* AlCo3 in #225: DFT (r2SCAN) volume 11.3 Å³/atom